Simulation summary

Mg₂S₃Sr (P-3m1)
functional: DD-RSH-CAM
computed band gap: 3.96 eV